Simulation summary

[r²SCAN] SrGa3(BO3)4 (space group R32): Sr 4d PDOS at E_F (states/eV/Sr atom) = 0.028, Ga 4s PDOS at E_F (states/eV/Ga atom) = 0.002, Ga 4p PDOS at E_F (states/eV/Ga atom) = 0.003, B 2p PDOS at E_F (states/eV/B atom) = 0.005, O 2p PDOS at E_F (states/eV/O atom) = 0.26